{"compound": "Bi2Sb2SeTe5", "system": "sheet", "method": "DFT-PBEsol", "remark": "doubtful", "ionization energy [eV]": 5.32}
{"compound": "BiSbS3", "system": "two-dimensional structure, at the lattice parameters of BiSbSe3", "method": "DFT-HSE06", "remark": "doubtful", "ionization energy [eV]": 6.68}
{"compound": "Sn3S4Se2", "system": "two-dimensional structure", "method": "DFT-PBE", "remark": "doubtful", "ionization energy [eV]": 6.10}
{"compound": "GeTe", "system": "two-dimensional structure, biaxial in-plane strain ε = +1%", "method": "WC", "ionization energy [eV]": 4.24}